Simulation summary

S_1 on monolayer MoTe2 was studied in r2SCAN+rVV10, where its distance to the nearest Te atom (at its lowest site) equals 2.26 Å, its height above the clean surface's outermost atom (at its lowest site) equals 2.07 Å, its Bader charge (at its lowest site) equals -0.64 e and its magnitude of its Hirshfeld spin moment (at its lowest site) equals 0.00 μB.